Calculated properties

Q: What does PBEsol on HSE06 geometries give for Hf_Ga–Li_Ga in monoclinic gallium oxide (charge +1, spin 1, on the Ga site with 4 O at a mean 1.84 Å and the Ga site with 6 O at a mean 2.00 Å, about C1 symmetry, nucleus: Ga with 4 O at 1.82 to 1.89 Å, 3.55 Å from the atom with the most spin) (remark: the isotropic part lacks core polarization)?
A: The ⁶⁹Ga isotropic hyperfine coupling is -36.3 MHz and the ⁶⁹Ga anisotropic hyperfine parameter b (A∥ = a + 2b) is 0.72 MHz.

Task: estimate the r²SCAN on HSE06 geometries result for B_Ga–Mn_Ga in α-gallium nitride (charge +2, spin 1, about Cs symmetry, nucleus: Ga with 4 N at 1.93 to 2.03 Å, 3.19 Å from the atom with the most spin, mean of 2 alike) (remark: the isotropic part lacks core polarization; in a test radical the isotropic part was over 25% off the all-electron value).
Answer: ⁶⁹Ga isotropic hyperfine coupling 30.0 MHz and ⁶⁹Ga anisotropic hyperfine parameter b (A∥ = a + 2b) 2.29 MHz

Task: estimate the r²SCAN on HSE06 geometries result for B on Ga's site next to a vacancy of Ga in zinc-blende GaAs (F-43m) (charge -2, spin 1/2, about Cs symmetry, nucleus: Ga with 4 As at 2.44 to 2.50 Å, 2.5 Å from the atom with the most spin, mean of 2 alike) (remark: the isotropic part lacks core polarization; in a test radical the isotropic part was over 25% off the all-electron value).
Answer: ⁶⁹Ga isotropic hyperfine coupling -33.7 MHz and ⁶⁹Ga anisotropic hyperfine parameter b (A∥ = a + 2b) 3.20 MHz

Q: What does HSE06 give for Mg_Ga–H_i in cubic gallium phosphide (charge -1, spin 1/2, about Cs symmetry, nucleus: Ga with 4 P at 2.34 to 2.37 Å and 1 H at 2.61 Å, 3.88 Å from the atom with the most spin, mean of 2 alike) (remark: this charge is never the stable one; the isotropic part lacks core polarization)?
A: The ⁶⁹Ga isotropic hyperfine coupling is 141 MHz and the ⁶⁹Ga anisotropic hyperfine parameter b (A∥ = a + 2b) is 1.67 MHz.